DFT results

orthorhombic TaRuRhCo (No. 47), +1.5% uniaxial strain along [010] | PET-OMat-S (machine-learned potential) | mean atomic volume: 14 Å³ per atom